Simulation summary

CaGaSn [P63/mmc], electrons; r2SCAN with spin–orbit coupling (remark: The undoped crystal's own electrons and holes change the coefficient by 10 μV/K or more up to 10²¹ per cm³ at 300 K, up to 10²¹ at 600 K and up to 10²¹ at 900 K, and the second set's often at heavier doping and lower temperature too. Those values hang on the overlap, and on giving electrons and holes the same relaxation time. r2SCAN can close a real gap. HSE06 gives these bands no gap); Seebeck coefficient α for a doping density of 1e+18/cm³ at 300 K: -13 μV K⁻¹; Seebeck coefficient α for a doping density of 1e+19/cm³ at 300 K: -13 μV K⁻¹; Seebeck coefficient α for a doping density of 1e+20/cm³ at 300 K: -17 μV K⁻¹; Seebeck coefficient α for a doping density of 1e+21/cm³ at 300 K: -20 μV K⁻¹
K2PtCl4 [P4/mmm], electrons; HSE06 with spin–orbit coupling; Seebeck coefficient α for a doping density of 1e+18/cm³ at 300 K: -524 μV K⁻¹; Seebeck coefficient α for a doping density of 1e+19/cm³ at 300 K: -328 μV K⁻¹; Seebeck coefficient α for a doping density of 1e+20/cm³ at 300 K: -149 μV K⁻¹; Seebeck coefficient α for a doping density of 1e+21/cm³ at 300 K: -44 μV K⁻¹
BiSb3Te3S3 [Cm], holes; r2SCAN with spin–orbit coupling (remark: The undoped crystal's own electrons and holes change the coefficient by 10 μV/K or more up to 10¹⁸ per cm³ at 300 K, up to 10¹⁹ at 600 K and up to 10¹⁹ at 900 K, and the second set's often at heavier doping and lower temperature too. Those values, of which some even have their sign reversed, hang on the gap, and on giving electrons and holes the same relaxation time. r2SCAN usually makes a gap too narrow. HSE06 gives these bands a gap of 0.27 eV); Seebeck coefficient α for a doping density of 1e+18/cm³ at 300 K: 225 μV K⁻¹; Seebeck coefficient α for a doping density of 1e+19/cm³ at 300 K: 106 μV K⁻¹; Seebeck coefficient α for a doping density of 1e+20/cm³ at 300 K: 67 μV K⁻¹; Seebeck coefficient α for a doping density of 1e+21/cm³ at 300 K: 35 μV K⁻¹
triclinic Ag2Te4O11 [P-1], n-type carriers; r2SCAN with spin–orbit coupling; Seebeck coefficient α for a doping density of 1e+18/cm³ at 300 K: -510 μV K⁻¹; Seebeck coefficient α for a doping density of 1e+19/cm³ at 300 K: -315 μV K⁻¹; Seebeck coefficient α for a doping density of 1e+20/cm³ at 300 K: -151 μV K⁻¹; Seebeck coefficient α for a doping density of 1e+21/cm³ at 300 K: -65 μV K⁻¹
orthorhombic KNaS [Pnma], positive charge carriers (holes); HSE06 with spin–orbit coupling; Seebeck coefficient α for a doping density of 1e+18/cm³ at 300 K: 652 μV K⁻¹; Seebeck coefficient α for a doping density of 1e+19/cm³ at 300 K: 454 μV K⁻¹; Seebeck coefficient α for a doping density of 1e+20/cm³ at 300 K: 266 μV K⁻¹; Seebeck coefficient α for a doping density of 1e+21/cm³ at 300 K: 115 μV K⁻¹
CuRhSnS4 [Imma], holes; r2SCAN with spin–orbit coupling (remark: The undoped crystal's own electrons and holes change the coefficient by 10 μV/K or more up to 10¹⁸ per cm³ at 600 K and up to 10¹⁹ at 900 K, and the second set's often at heavier doping and lower temperature too. Those values, of which some even have their sign reversed, hang on the gap, and on giving electrons and holes the same relaxation time. r2SCAN usually makes a gap too narrow. HSE06 gives these bands a gap of 1.55 eV); Seebeck coefficient α for a doping density of 1e+18/cm³ at 300 K: 566 μV K⁻¹; Seebeck coefficient α for a doping density of 1e+19/cm³ at 300 K: 370 μV K⁻¹; Seebeck coefficient α for a doping density of 1e+20/cm³ at 300 K: 188 μV K⁻¹; Seebeck coefficient α for a doping density of 1e+21/cm³ at 300 K: 83 μV K⁻¹
monoclinic BaGaH5 [P21], positive charge carriers (holes); r2SCAN with spin–orbit coupling; Seebeck coefficient α for a doping density of 1e+18/cm³ at 300 K: 496 μV K⁻¹; Seebeck coefficient α for a doping density of 1e+19/cm³ at 300 K: 301 μV K⁻¹; Seebeck coefficient α for a doping density of 1e+20/cm³ at 300 K: 127 μV K⁻¹; Seebeck coefficient α for a doping density of 1e+21/cm³ at 300 K: 46 μV K⁻¹
monoclinic Sr2Al2GeO7 [P21], positive charge carriers (holes); r2SCAN with spin–orbit coupling (remark: The holes are so heavy that they may hop rather than move in bands, which the calculation assumes); Seebeck coefficient α for a doping density of 1e+18/cm³ at 300 K: 728 μV K⁻¹; Seebeck coefficient α for a doping density of 1e+19/cm³ at 300 K: 529 μV K⁻¹; Seebeck coefficient α for a doping density of 1e+20/cm³ at 300 K: 333 μV K⁻¹; Seebeck coefficient α for a doping density of 1e+21/cm³ at 300 K: 146 μV K⁻¹
monoclinic LiBeN [P21/c], positive charge carriers (holes); r2SCAN with spin–orbit coupling; Seebeck coefficient α for a doping density of 1e+18/cm³ at 300 K: 663 μV K⁻¹; Seebeck coefficient α for a doping density of 1e+19/cm³ at 300 K: 464 μV K⁻¹; Seebeck coefficient α for a doping density of 1e+20/cm³ at 300 K: 267 μV K⁻¹; Seebeck coefficient α for a doping density of 1e+21/cm³ at 300 K: 86 μV K⁻¹
tetragonal spinel Zn2GeO4, n-type carriers; r2SCAN with spin–orbit coupling; Seebeck coefficient α for a doping density of 1e+18/cm³ at 300 K: -323 μV K⁻¹; Seebeck coefficient α for a doping density of 1e+19/cm³ at 300 K: -144 μV K⁻¹; Seebeck coefficient α for a doping density of 1e+20/cm³ at 300 K: -39 μV K⁻¹
monoclinic KLiPO3F·H2O [P21/c], n-type carriers; HSE06 with spin–orbit coupling; Seebeck coefficient α for a doping density of 1e+18/cm³ at 300 K: -414 μV K⁻¹; Seebeck coefficient α for a doping density of 1e+19/cm³ at 300 K: -222 μV K⁻¹; Seebeck coefficient α for a doping density of 1e+20/cm³ at 300 K: -74 μV K⁻¹
orthorhombic BaAlH5 [Pna21], n-type carriers; HSE06 with spin–orbit coupling; Seebeck coefficient α for a doping density of 1e+18/cm³ at 300 K: -621 μV K⁻¹; Seebeck coefficient α for a doping density of 1e+19/cm³ at 300 K: -424 μV K⁻¹; Seebeck coefficient α for a doping density of 1e+20/cm³ at 300 K: -238 μV K⁻¹; Seebeck coefficient α for a doping density of 1e+21/cm³ at 300 K: -88 μV K⁻¹
trigonal Sr3ZnSb2O9 [P-3m1], positive charge carriers (holes); r2SCAN with spin–orbit coupling; Seebeck coefficient α for a doping density of 1e+18/cm³ at 300 K: 751 μV K⁻¹; Seebeck coefficient α for a doping density of 1e+19/cm³ at 300 K: 553 μV K⁻¹; Seebeck coefficient α for a doping density of 1e+20/cm³ at 300 K: 356 μV K⁻¹; Seebeck coefficient α for a doping density of 1e+21/cm³ at 300 K: 170 μV K⁻¹
trigonal GaSiS3 [P-31m], positive charge carriers (holes); HSE06 with spin–orbit coupling; Seebeck coefficient α for a doping density of 1e+18/cm³ at 300 K: 678 μV K⁻¹; Seebeck coefficient α for a doping density of 1e+19/cm³ at 300 K: 480 μV K⁻¹; Seebeck coefficient α for a doping density of 1e+20/cm³ at 300 K: 281 μV K⁻¹; Seebeck coefficient α for a doping density of 1e+21/cm³ at 300 K: 87 μV K⁻¹
monoclinic MgAsS3 [C2/m], positive charge carriers (holes); HSE06 with spin–orbit coupling; Seebeck coefficient α for a doping density of 1e+18/cm³ at 300 K: 721 μV K⁻¹; Seebeck coefficient α for a doping density of 1e+19/cm³ at 300 K: 522 μV K⁻¹; Seebeck coefficient α for a doping density of 1e+20/cm³ at 300 K: 326 μV K⁻¹; Seebeck coefficient α for a doping density of 1e+21/cm³ at 300 K: 140 μV K⁻¹
monoclinic Pb3ZrTi2O9 [Cm], n-type carriers; HSE06 with spin–orbit coupling; Seebeck coefficient α for a doping density of 1e+18/cm³ at 300 K: -554 μV K⁻¹; Seebeck coefficient α for a doping density of 1e+19/cm³ at 300 K: -366 μV K⁻¹; Seebeck coefficient α for a doping density of 1e+20/cm³ at 300 K: -210 μV K⁻¹; Seebeck coefficient α for a doping density of 1e+21/cm³ at 300 K: -63 μV K⁻¹
trigonal AgScSe2 [P-3m1], n-type carriers; r2SCAN with spin–orbit coupling (remark: The undoped crystal's own electrons and holes change the coefficient by 10 μV/K or more up to 10¹⁸ per cm³ at 900 K, and the second set's often at heavier doping and lower temperature too. Those values hang on the gap, and on giving electrons and holes the same relaxation time. r2SCAN usually makes a gap too narrow. HSE06 gives these bands a gap of 1.38 eV); Seebeck coefficient α for a doping density of 1e+18/cm³ at 300 K: -550 μV K⁻¹; Seebeck coefficient α for a doping density of 1e+19/cm³ at 300 K: -354 μV K⁻¹; Seebeck coefficient α for a doping density of 1e+20/cm³ at 300 K: -172 μV K⁻¹; Seebeck coefficient α for a doping density of 1e+21/cm³ at 300 K: -61 μV K⁻¹
orthorhombic Bi3AsS6 [Cmc21], n-type carriers; HSE06 with spin–orbit coupling; Seebeck coefficient α for a doping density of 1e+18/cm³ at 300 K: -628 μV K⁻¹; Seebeck coefficient α for a doping density of 1e+19/cm³ at 300 K: -430 μV K⁻¹; Seebeck coefficient α for a doping density of 1e+20/cm³ at 300 K: -234 μV K⁻¹; Seebeck coefficient α for a doping density of 1e+21/cm³ at 300 K: -47 μV K⁻¹
hexagonal KZn(CO3)F [P-6c2], positive charge carriers (holes); r2SCAN with spin–orbit coupling; Seebeck coefficient α for a doping density of 1e+18/cm³ at 300 K: 707 μV K⁻¹; Seebeck coefficient α for a doping density of 1e+19/cm³ at 300 K: 508 μV K⁻¹; Seebeck coefficient α for a doping density of 1e+20/cm³ at 300 K: 311 μV K⁻¹; Seebeck coefficient α for a doping density of 1e+21/cm³ at 300 K: 126 μV K⁻¹
YSc3O6 [P21/m], holes; r2SCAN with spin–orbit coupling; Seebeck coefficient α for a doping density of 1e+18/cm³ at 300 K: 564 μV K⁻¹; Seebeck coefficient α for a doping density of 1e+19/cm³ at 300 K: 367 μV K⁻¹; Seebeck coefficient α for a doping density of 1e+20/cm³ at 300 K: 180 μV K⁻¹; Seebeck coefficient α for a doping density of 1e+21/cm³ at 300 K: 39 μV K⁻¹
rhombohedral Ag2ZrTeO6 [R-3], n-type carriers; HSE06 with spin–orbit coupling; Seebeck coefficient α for a doping density of 1e+18/cm³ at 300 K: -367 μV K⁻¹; Seebeck coefficient α for a doping density of 1e+19/cm³ at 300 K: -186 μV K⁻¹; Seebeck coefficient α for a doping density of 1e+20/cm³ at 300 K: -104 μV K⁻¹; Seebeck coefficient α for a doping density of 1e+21/cm³ at 300 K: -37 μV K⁻¹
monoclinic LaSc3S6 [P21/m], n-type carriers; HSE06 with spin–orbit coupling; Seebeck coefficient α for a doping density of 1e+18/cm³ at 300 K: -453 μV K⁻¹; Seebeck coefficient α for a doping density of 1e+19/cm³ at 300 K: -259 μV K⁻¹; Seebeck coefficient α for a doping density of 1e+20/cm³ at 300 K: -95 μV K⁻¹; Seebeck coefficient α for a doping density of 1e+21/cm³ at 300 K: -14 μV K⁻¹
trigonal RbSc(SO4)2 [P-3m1], positive charge carriers (holes); r2SCAN with spin–orbit coupling; Seebeck coefficient α for a doping density of 1e+18/cm³ at 300 K: 789 μV K⁻¹; Seebeck coefficient α for a doping density of 1e+19/cm³ at 300 K: 590 μV K⁻¹; Seebeck coefficient α for a doping density of 1e+20/cm³ at 300 K: 392 μV K⁻¹; Seebeck coefficient α for a doping density of 1e+21/cm³ at 300 K: 194 μV K⁻¹
orthorhombic InSbS3 [Pnma], positive charge carriers (holes); r2SCAN with spin–orbit coupling; Seebeck coefficient α for a doping density of 1e+18/cm³ at 300 K: 688 μV K⁻¹; Seebeck coefficient α for a doping density of 1e+19/cm³ at 300 K: 490 μV K⁻¹; Seebeck coefficient α for a doping density of 1e+20/cm³ at 300 K: 295 μV K⁻¹; Seebeck coefficient α for a doping density of 1e+21/cm³ at 300 K: 118 μV K⁻¹
cubic HgCd3S4 [P-43m], n-type carriers; r2SCAN with spin–orbit coupling; Seebeck coefficient α for a doping density of 1e+18/cm³ at 300 K: -232 μV K⁻¹; Seebeck coefficient α for a doping density of 1e+19/cm³ at 300 K: -82 μV K⁻¹; Seebeck coefficient α for a doping density of 1e+20/cm³ at 300 K: -24 μV K⁻¹
xenotime-type DyAsO4, positive charge carriers (holes); hybrid DFT (HSE06); Seebeck coefficient α for a doping density of 1e+18/cm³ at 300 K: 754 μV K⁻¹; Seebeck coefficient α for a doping density of 1e+19/cm³ at 300 K: 556 μV K⁻¹; Seebeck coefficient α for a doping density of 1e+20/cm³ at 300 K: 361 μV K⁻¹; Seebeck coefficient α for a doping density of 1e+21/cm³ at 300 K: 181 μV K⁻¹
rhombohedral PbZrO3 [R-3], n-type carriers; HSE06 with spin–orbit coupling; Seebeck coefficient α for a doping density of 1e+18/cm³ at 300 K: -683 μV K⁻¹; Seebeck coefficient α for a doping density of 1e+19/cm³ at 300 K: -484 μV K⁻¹; Seebeck coefficient α for a doping density of 1e+20/cm³ at 300 K: -288 μV K⁻¹; Seebeck coefficient α for a doping density of 1e+21/cm³ at 300 K: -106 μV K⁻¹
ZrNbO4F [P2221], electrons; r2SCAN with spin–orbit coupling; Seebeck coefficient α for a doping density of 1e+18/cm³ at 300 K: -657 μV K⁻¹; Seebeck coefficient α for a doping density of 1e+19/cm³ at 300 K: -459 μV K⁻¹; Seebeck coefficient α for a doping density of 1e+20/cm³ at 300 K: -262 μV K⁻¹; Seebeck coefficient α for a doping density of 1e+21/cm³ at 300 K: -85 μV K⁻¹
monoclinic Cu2ZnSiSeS3 [Cm], n-type carriers; r2SCAN with spin–orbit coupling; Seebeck coefficient α for a doping density of 1e+18/cm³ at 300 K: -301 μV K⁻¹; Seebeck coefficient α for a doping density of 1e+19/cm³ at 300 K: -127 μV K⁻¹; Seebeck coefficient α for a doping density of 1e+20/cm³ at 300 K: -43 μV K⁻¹
monoclinic BaTi(AsO4)2 [C2/m], n-type carriers; r2SCAN with spin–orbit coupling; Seebeck coefficient α for a doping density of 1e+18/cm³ at 300 K: -602 μV K⁻¹; Seebeck coefficient α for a doping density of 1e+19/cm³ at 300 K: -404 μV K⁻¹; Seebeck coefficient α for a doping density of 1e+20/cm³ at 300 K: -207 μV K⁻¹; Seebeck coefficient α for a doping density of 1e+21/cm³ at 300 K: -43 μV K⁻¹
rhombohedral La3SnO6 [R-3], positive charge carriers (holes); HSE06 with spin–orbit coupling (remark: The holes are so heavy that they may hop rather than move in bands, which the calculation assumes); Seebeck coefficient α for a doping density of 1e+18/cm³ at 300 K: 732 μV K⁻¹; Seebeck coefficient α for a doping density of 1e+19/cm³ at 300 K: 533 μV K⁻¹; Seebeck coefficient α for a doping density of 1e+20/cm³ at 300 K: 334 μV K⁻¹; Seebeck coefficient α for a doping density of 1e+21/cm³ at 300 K: 129 μV K⁻¹
monoclinic GaAl2(PO4)3 [C2], positive charge carriers (holes); r2SCAN with spin–orbit coupling (remark: The holes are so heavy that they may hop rather than move in bands, which the calculation assumes); Seebeck coefficient α for a doping density of 1e+18/cm³ at 300 K: 786 μV K⁻¹; Seebeck coefficient α for a doping density of 1e+19/cm³ at 300 K: 587 μV K⁻¹; Seebeck coefficient α for a doping density of 1e+20/cm³ at 300 K: 389 μV K⁻¹; Seebeck coefficient α for a doping density of 1e+21/cm³ at 300 K: 189 μV K⁻¹